Within BLYP, Hf3Ta3Si4 [Amm2] is found to have a density of states within about 0.2 eV of the Fermi level of 0.317 states/eV per atom.

Ga4AlN2As3 [R3m] (at 10 GPa) was studied in r²SCAN, where its volume equals 16.2 Å³/atom.

Cs4Mg2Cd2Sb3As [Fmm2] (external pressure of 2 GPa) was studied in PET-OMat-S (machine-learned potential), where its volume equals 33.3 Å³/atom.

CsGaSe2 [C2/c] was studied in r²SCAN, where its bulk modulus equals 14 GPa.